Ba-Sr-Pd-Ga compound BaSrPdGa (R3m), (11-20)-oriented surface, 8.9 Å thick film by DFT (r2SCAN) => mean distance to the nearest neighbour 2.820 Å, distance between the film's outermost nuclei 7.130 Å, shortest distance between two atoms 2.468 Å
Sc-Hf-Rh-Co compound ScHfRhCo (F-43m), (110)-oriented surface, 8.9 Å thick film by DFT (r2SCAN) => mean distance to the nearest neighbour 2.671 Å, distance between the film's outermost nuclei 7.037 Å, shortest distance between two atoms 2.606 Å
Ti-W compound TiW2 (I4/mmm), (001)-oriented surface, 9.5 Å thick film by DFT (r2SCAN) => mean distance to the nearest neighbour 2.639 Å, distance between the film's outermost nuclei 7.441 Å, shortest distance between two atoms 2.618 Å
KIn2ClBr2(110) surface (I4/mmm), 9.6 Å thick film by DFT-PBEsol => mean distance to the nearest neighbour 3.121 Å, distance between the film's outermost nuclei 6.370 Å, shortest distance between two atoms 3.032 Å